rhombohedral Ca₃La₃CdPb intermetallic (R-3m, #166)
functional: SevenNet-l3i5 (machine-learned potential)
remark: doubtful: the cell and its end members may not have kept one structure
energy of mixing from Ca3La3Pb2 and Ca3La3Cd2 in the R-3m structure: -4.274 meV/atom